At the DFT-r2SCAN level, off-center C_Ni paired with off-center O_Ni in nickel monosilicide (NiSi) (Pnma, #62) (MnP-type structure, 96-site supercell, pair separation 3.21 Å, ideal site separation 3.34 Å, 1 shared host neighbour(s), C coordinated by 4 Si and 1 Ni, O coordinated by 3 Si) shows a closest O-Si contact of 1.74 angstrom and an off-center displacement of O of 1.13 angstrom.